First-principles data

Q: What does r2SCAN+rVV10 give for an In atom (in C2H6In; bonded to 2 C, and to 2 O of the surface) of the adsorbed product of the step O-H* + InMe3 → O-InMe2* + CH4 on α-quartz SiO2(0001) with 9.7 geminal silanols per nm² (coverage 0.70 per nm²) (remark: the product may have lower forms)?
A: The In–C bond length is 2.14 Å, the shortest In–O_surf bond distance is 2.12 Å, the longest adsorbate–surface In–O bond is 2.37 Å and the vertical position with respect to the top non-H surface atom prior to adsorption is 1.4 Å.

Q: What does r2SCAN+rVV10 give for an In atom (in C2H6In; bonded to 2 C, and to 2 O of the surface) of the adsorbed product of the step O-H* + InMe3 → O-InMe2* + CH4 on GaAs(110) with coadsorbed OH and H, one on each first-layer Ga and As atom, respectively (adsorption density 0.74 nm⁻²) (remark: the surface is metastable, as it has a lower form; the product may have lower forms)?
A: The In–C bond length is 2.16 Å, the shortest In–O_surf bond distance is 2.08 Å, the longest adsorbate–surface In–O bond is 2.32 Å and the vertical position with respect to the top non-H surface atom prior to adsorption is 1.4 Å.